tungsten at the Σ5 (210)[001] symmetric tilt grain boundary in fcc iridium, optimal segregation site, A = 0.83 nm² per solute atom by r²SCAN -> shortest W-Ir distance from the solute 2.59 Å, Bader charge of the W solute 1.37 e, Voronoi volume of the W solute 14.2 Å³
amorphous indium gallium zinc oxide (In:Ga:Zn = 3:1:2 in atomic ratio) with interstitial fluorine, site where it relaxes to a fluoride ion in the -1 charge state, F coordinated to Zn (2.06 Å) and In (2.11 Å), Fermi level at the CBM, relative to ½F2 by DD-PBE0 (remark: a learned potential made the glass; not checked against measurements; one site in one model; includes a lasting rearrangement of the glass) -> formation energy (charge -1) -3.06 eV
gaseous Sn(iPr), name: isopropyltin by CCSD(T)//ωB97X-D3(BJ) (remark: not checked against measurements) -> vertical ionization energy 6.66 eV, adiabatic ionization energy 6.61 eV, vertical electron affinity 0.95 eV, adiabatic electron affinity 1.06 eV, anion vertical detachment energy 1.05 eV
clean molybdenum (110) versus OH-terminated amorphous SiO2 (4.1 OH/nm²), initial uptake of Mo(C6H6)2 after the inhibitor acetic acid (100 Pa; a layer with a one-molecule gap in each cell wherever it stays), partial pressure of the precursor: 10 Pa by transition-state theory on r2SCAN+rVV10 (no better than guessing on published processes) (remark: this method missed its lab check on sticking probabilities; first steps on ideal surfaces, not a film's selectivity; one patch of a glass that a learned potential made; the slab has a lower form; this approach missed its lab check on selectivity; uptake on SiO2 is rough) -> log10 of the uptake rate on Mo(110) over that on SiO2 (150 °C) 19.2